DFT results

β-Si$_3$N$_4$(0001) with 6.0 NH$_2$/nm² and 6.0 NH/nm², band of the antisymmetric C-H stretch of CH3 bonded to N (the lower in wavenumber of 2 such; 3 modes per cell) at the reacting site after the step N-H* + Hf(NMe2)4 → N-Hf(NMe2)3* + HNMe2, A$_{cell}$ = 1.5 nm²
functional: r²SCAN+rVV10
remark: such values missed their lab check in r2SCAN+rVV10; the product may have lower forms
mean harmonic wavenumber weighted by IR intensity: 2934 cm-1
Morse estimate of the anharmonic vibrational wave number: 2801 cm-1
harmonic wavenumber with deuterium substituted for hydrogen: 2171 cm-1

clean Si(001)-2×1, band of the rock of CH3 bonded to Si (mixed with the wag of SiH2 bonded to C and Ge; 2 modes per cell) at the reacting site after the step SiH3CH3(g) → SiH2CH3* + H* (at the two atoms of one dimer (bare Si and bare Ge)), 2.4 nm² cell
functional: PBEsol
remark: the product may have lower forms
mean harmonic wavenumber weighted by IR intensity: 818 cm-1